formula & system & method & remark & result \\
\hline
neutral Ag atom interacting with a neutral Bi atom in vacuum & lowest state found, referenced to the free atoms & scalar-relativistic Hartree-Fock & not checked against measurements & V(r = 0.4 Å) 8596.5 eV; V(r = 0.45 Å) 6022.5 eV; V(r = 0.5 Å) 4368.3 eV; V(r = 0.6 Å) 2466.8 eV; V(r = 0.7 Å) 1437.6 eV; V(r = 0.8 Å) 858.9 eV \\
neutral Ar atom interacting with a neutral Ge atom in vacuum & lowest state found, referenced to the free atoms & scalar-relativistic LDA & not checked against measurements & V(r = 1.1 Å) 65.21 eV; V(r = 1.2 Å) 43.31 eV; V(r = 1.3 Å) 28.62 eV; V(r = 1.4 Å) 18.85 eV; V(r = 1.5 Å) 12.40 eV; V(r = 1.6 Å) 8.132 eV \\
neutral Cu atom interacting with a neutral Pb atom in vacuum & lowest state found, referenced to the free atoms & scalar-relativistic ωB97M-V & not checked against measurements & V(r = 0.8 Å) 509.3 eV; V(r = 0.9 Å) 315.3 eV \\
neutral Na atom interacting with a neutral Ba atom in vacuum & lowest state found, referenced to the free atoms & scalar-relativistic PBE0 & not checked against measurements & V(r = 3 Å) 0.222 eV; V(r = 3.25 Å) -0.108 eV; V(r = 3.5 Å) -0.285 eV \\
neutral Ni atom interacting with a neutral In atom in vacuum & lowest state found, referenced to the free atoms & scalar-relativistic MP2 & not checked against measurements; far from CCSD(T), as second order isn't enough & V(r = 1.5 Å) 12.54 eV; V(r = 1.6 Å) 6.398 eV; V(r = 1.8 Å) -0.075 eV; V(r = 2 Å) -2.564 eV \\
neutral F atom interacting with a neutral Zr atom in vacuum & lowest state found, referenced to the free atoms & scalar-relativistic ωB97M-V & not checked against measurements & V(r = 1 Å) 45.83 eV; V(r = 1.1 Å) 26.12 eV; V(r = 1.2 Å) 13.54 eV; V(r = 1.3 Å) 5.391 eV; V(r = 1.4 Å) 0.151 eV; V(r = 1.5 Å) -3.102 eV \\
an isolated pair of neutral Sc and Os atoms & lowest electronic state found, relative to the separate atoms & scalar-relativistic r2SCAN & not checked against measurements; lacks spin-orbit coupling, which matters here & V(r = 1 Å) 129.8 eV; V(r = 1.1 Å) 76.87 eV; V(r = 1.2 Å) 44.39 eV; V(r = 1.3 Å) 24.18 eV; V(r = 1.4 Å) 11.74 eV; V(r = 1.5 Å) 4.332 eV \\
neutral Co atom interacting with a neutral Cs atom in vacuum & lowest state found, referenced to the free atoms & scalar-relativistic Hartree-Fock & not checked against measurements & V(r = 0.7 Å) 699.3 eV; V(r = 0.8 Å) 427.9 eV; V(r = 0.9 Å) 261.3 eV; V(r = 1 Å) 162.2 eV; V(r = 1.1 Å) 103.6 eV; V(r = 1.2 Å) 68.17 eV \\
neutral Mo atom interacting with a neutral Os atom in vacuum & lowest state found, referenced to the free atoms & scalar-relativistic ωB97M-V & not checked against measurements; lacks spin-orbit coupling, which matters here & V(r = 1.8 Å) -0.822 eV; V(r = 2 Å) -2.034 eV \\
neutral Li atom interacting with a neutral Tc atom in vacuum & lowest state found, referenced to the free atoms & scalar-relativistic Hartree-Fock & not checked against measurements & V(r = 1.4 Å) 7.170 eV; V(r = 1.5 Å) 5.408 eV; V(r = 1.6 Å) 4.120 eV; V(r = 1.8 Å) 2.470 eV; V(r = 2 Å) 1.498 eV; V(r = 2.2 Å) 0.910 eV \\
neutral I atom interacting with a neutral W atom in vacuum & lowest state found, referenced to the free atoms & scalar-relativistic MP2 & not checked against measurements; lacks spin-orbit coupling, which matters here & V(r = 2 Å) 1.432 eV; V(r = 2.2 Å) -1.789 eV; V(r = 2.4 Å) -2.973 eV \\
neutral B atom interacting with a neutral Kr atom in vacuum & lowest state found, referenced to the free atoms & scalar-relativistic Hartree-Fock & not checked against measurements & V(r = 0.4 Å) 791.4 eV; V(r = 0.45 Å) 575.0 eV; V(r = 0.5 Å) 427.5 eV; V(r = 0.6 Å) 253.1 eV; V(r = 0.7 Å) 161.4 eV; V(r = 0.8 Å) 107.0 eV \\
neutral Te atom interacting with a neutral La atom in vacuum & lowest state found, referenced to the free atoms & scalar-relativistic PBE0 & not checked against measurements & V(r = 0.35 Å) 10415.8 eV; V(r = 0.4 Å) 7229.6 eV; V(r = 0.45 Å) 5168.1 eV; V(r = 0.5 Å) 3769.9 eV; V(r = 0.6 Å) 2062.9 eV; V(r = 0.7 Å) 1242.2 eV \\
neutral Li atom interacting with a neutral Hf atom in vacuum & lowest state found, referenced to the free atoms & scalar-relativistic PBE0 & not checked against measurements; lacks spin-orbit coupling, which matters here & V(r = 0.7 Å) 121.7 eV; V(r = 0.8 Å) 76.66 eV; V(r = 0.9 Å) 49.12 eV; V(r = 1 Å) 31.65 eV; V(r = 1.1 Å) 20.53 eV; V(r = 1.2 Å) 13.47 eV \\
neutral Ca atom interacting with a neutral V atom in vacuum & lowest state found, referenced to the free atoms & scalar-relativistic r2SCAN & not checked against measurements; r2SCAN's free V atom has a configuration that isn't the lowest in CCSD(T) & V(r = 2.4 Å) -0.708 eV \\
neutral B atom interacting with a neutral Na atom in vacuum & lowest state found, referenced to the free atoms & scalar-relativistic MP2 & not checked against measurements & V(r = 1.2 Å) 8.968 eV; V(r = 1.3 Å) 6.564 eV; V(r = 1.4 Å) 4.707 eV; V(r = 1.5 Å) 3.256 eV; V(r = 1.6 Å) 2.138 eV; V(r = 1.8 Å) 0.699 eV \\
neutral Na atom interacting with a neutral Ga atom in vacuum & lowest state found, referenced to the free atoms & scalar-relativistic r2SCAN & not checked against measurements & V(r = 1.6 Å) 5.443 eV; V(r = 1.8 Å) 2.760 eV; V(r = 2 Å) 1.265 eV; V(r = 2.2 Å) 0.271 eV; V(r = 2.4 Å) -0.273 eV; V(r = 2.6 Å) -0.543 eV \\
neutral Zr atom interacting with a neutral Hg atom in vacuum & lowest state found, referenced to the free atoms & scalar-relativistic ωB97M-V & not checked against measurements & V(r = 2.4 Å) 0.894 eV; V(r = 2.6 Å) 0.286 eV; V(r = 2.8 Å) 0.003 eV \\
an isolated pair of neutral He and Be atoms & lowest electronic state found, relative to the separate atoms & scalar-relativistic MP2 & not checked against measurements & V(r = 0.25 Å) 182.0 eV; V(r = 0.3 Å) 132.2 eV; V(r = 0.35 Å) 98.02 eV; V(r = 0.4 Å) 73.54 eV; V(r = 0.45 Å) 55.60 eV; V(r = 0.5 Å) 42.31 eV \\
an isolated pair of neutral Al and Sn atoms & lowest electronic state found, relative to the separate atoms & scalar-relativistic ωB97M-V & not checked against measurements & V(r = 0.6 Å) 714.4 eV; V(r = 0.7 Å) 444.5 eV; V(r = 0.8 Å) 277.9 eV; V(r = 0.9 Å) 171.8 eV; V(r = 1 Å) 108.5 eV; V(r = 1.1 Å) 70.19 eV \\
an isolated pair of neutral Sr and Lu atoms & lowest electronic state found, relative to the separate atoms & scalar-relativistic Hartree-Fock & not checked against measurements & V(r = 2.4 Å) 2.379 eV; V(r = 2.6 Å) 1.175 eV; V(r = 2.8 Å) 0.412 eV; V(r = 3 Å) -0.035 eV \\
neutral I atom interacting with a neutral Xe atom in vacuum & lowest state found, referenced to the free atoms & scalar-relativistic LDA & not checked against measurements & V(r = 1.4 Å) 80.24 eV; V(r = 1.5 Å) 57.06 eV; V(r = 1.6 Å) 40.60 eV; V(r = 1.8 Å) 20.90 eV; V(r = 2 Å) 10.52 eV; V(r = 2.2 Å) 5.011 eV \\
neutral Tc atom interacting with a neutral I atom in vacuum & lowest state found, referenced to the free atoms & scalar-relativistic PBE0 & not checked against measurements & V(r = 0.35 Å) 8702.6 eV; V(r = 0.4 Å) 5994.7 eV; V(r = 0.45 Å) 4323.5 eV; V(r = 0.5 Å) 3218.4 eV; V(r = 0.6 Å) 1843.7 eV; V(r = 0.7 Å) 1064.9 eV \\
an isolated pair of neutral Xe and Tl atoms & lowest electronic state found, relative to the separate atoms & scalar-relativistic CCSD(T) & not checked against measurements; less sure, as one determinant describes the pair poorly & V(r = 0.8 Å) 957.0 eV \\